First-principles data

Crystal & System & Functional & Remark & Maximum Ga recoil energy in the slab [eV] & Maximum Zn recoil energy in the slab [eV] \\
\hline
amorphous InGaZnO4 (bare surface) & one impact of a neutral 25 eV H atom, incidence along the normal, b = 1.69 Å to O at the top and b = 0.10 Å to In at depth 1.2 Å below the top, aimed 0.1 Å from the highest In atom, slab at 0 K & r2SCAN molecular dynamics & the pseudopotentials make the closest collision's repulsion too high; one trajectory, not a mean; a learned potential made the glass & 0.02 & 0.02 \\